Simulation summary

HSE06-D3(BJ)//r²SCAN+rVV10 gives the reaction N-AlMe2* + H → N-AlMe(CH2)* + H2 (hydrogen abstraction by a radical; following N-H* + AlMe3 → N-AlMe2* + CH4; the grafted Al is bonded to one N and one NH2 of the surface) on (10-10)-oriented AlN functionalized with a single NH2 at every surface Al site and a single H at every surface N site (0.93 nm² cell) (remark: not checked against measurements) a reaction energy (from the separated reactants to the separated products) of -0.18 eV, a reaction energy (from the separated reactants to the adsorbed products, before desorption) of -0.23 eV and a desorption energy of the gaseous product of 0.06 eV.
HSE06 on r²SCAN geometries gives an O atom (bonded to 1 In and 2 Zn; 2.97 Å from the defect) at interstitial H (charge +1; as a hydroxyl; nearest metals In at 2.7 Å, Ga at 2.7 Å, In at 2.7 Å, In at 2.8 Å and In at 2.9 Å) in amorphous indium gallium zinc oxide with an atomic ratio of In:Ga:Zn = 4:1:1 (remark: such values missed their lab check; a learned potential made the glass; the sign means little, as η is near 1) a quadrupole coupling C_Q of ¹⁷O of -4.24 MHz.
ωB97M-V//r²SCAN+rVV10 gives the reaction O-H* + HfCl4 → O-HfCl3* + HCl at a full inhibitor layer of trimethoxy(propyl)silane (bound by Si(nPr)(OMe)3 + H* → SiC5H13O2* + CH4O; 2.0 per nm²) on amorphous TiO2 with 4.1 OH per 100 Å² of surface (1.46 nm² cell) (remark: not checked against measurements; from a constrained structure, not a true saddle; one patch of a glass that a learned potential made; the top may be a constrained point on the way into the layer) a transition-state energy (relative to the separated reactants) of -0.67 eV and a shift of the transition-state energy by the inhibitor (inhibited less uninhibited surface, each at its best site) of 0.77 eV.
RPBE on r²SCAN+rVV10 geometries predicts that a shorted capacitor of wurtzite Al0.67Sc0.33N (0001) on Pt(111) and under Ti-ended TiN(111) (8 cation planes thick, ordered alloy with zigzag chains of the rarer cation, fcc Pt and rock-salt TiN strained to fit the film, abrupt single-domain model, polarized toward the top interface) (remark: not checked against measurements; the top electrode is strained by up to 5.6%) has an out-of-plane electric field in the film (negative if it opposes the polarization) of -0.7 MV/cm.
ωB97X-D3(BJ) gives gaseous SiH3(dmp) (name: (3-dimethylaminopropyl)silane) a C-Si-N angle of 77 degrees, a smallest H-Si-H angle of 104 degrees, a largest H-Si-H angle of 112 degrees, a smallest H-Si-N angle of 74 degrees and a largest H-Si-N angle of 178 degrees.
r²SCAN-D4//ωB97X-D3(BJ) gives the gas-phase dissociative electron attachment e⁻ + Si(GeH3)(OMe)3 → Si(OMe)3 + GeH3⁻ (remark: not checked against measurements) a thermochemical threshold energy at 0 K of 1.50 eV.
r²SCAN+rVV10 gives H2 adsorbed on bare α-quartz SiO2(0001), closed by siloxane bridges (coverage 0.70 per nm², intact) a deformation energy of the surface of 0.00 eV, a deformation energy of the adsorbate of 0.00 eV, an interaction energy of the deformed adsorbate and surface of -0.04 eV, a nonlocal dispersion term of the adsorption energy of -0.03 eV, a zero-point energy change on adsorption of 0.04 eV and a highest harmonic wavenumber of the adsorbate of 4406 cm-1.
ωB97X-D3(BJ) predicts that gaseous MoF (name: molybdenum monofluoride) has a zero-point energy of 0.039 eV and a harmonic wavenumber of 623 cm-1.
PBEsol + Boltzmann transport predicts that Ta3AlC2 MAX phase (remark: the same calculation in r2SCAN missed its lab check) has a phonon-limited resistivity at 295 K (along a) of 21.6 μΩ cm, a phonon-limited resistivity at 295 K (along c) of 31.8 μΩ cm and a phonon-limited resistivity at 295 K (averaged over directions) of 24.2 μΩ cm.
LAK on r²SCAN geometries predicts that an O atom (bonded to 4 In; 3.26 Å from the defect) at interstitial H (charge -1; as H on metal; nearest metals In at 1.9 Å, In at 2.0 Å, Ga at 2.6 Å, Ga at 3.1 Å and In at 3.1 Å) in amorphous indium gallium zinc oxide with an atomic ratio of In:Ga:Zn = 2:2:1 (remark: such values missed their lab check; a learned potential made the glass; usually not the lowest form at this charge) has a quadrupole coupling C_Q of ¹⁷O of 2.40 MHz.
PBE0-D3(BJ)/SMD//B3LYP-D4 with no outer waters gives the aqueous conversion of [Ru(C6H5O7)(H2O)3] (octahedral, doublet, ligand bound by 1 alcohol O and 2 carboxyl O, protonated at carboxyl O) to [Ru(C6H5O7)(H2O)4] (octahedral, doublet, ligand bound by 1 alcohol O and 1 carboxyl O, protonated at carboxyl O) (balanced by liquid water; ligand, in any protonation state: citrate) (remark: not checked against measurements) a standard Gibbs energy change at 25 °C of 31.8 kJ/mol.
DD-PBE0 predicts that F on O's site in amorphous Ga-Zn oxide (Ga:Zn = 1:5) (at an O site originally bonded to Ga at 1.81 Å, Zn at 1.86 Å, Zn at 1.92 Å) (remark: a learned potential made the glass; not checked against measurements; one site in one model; the ion has left its site, so it's more like an interstitial near a neutral vacancy) has a transition level below conduction band (+1/-1) of 0.12 eV.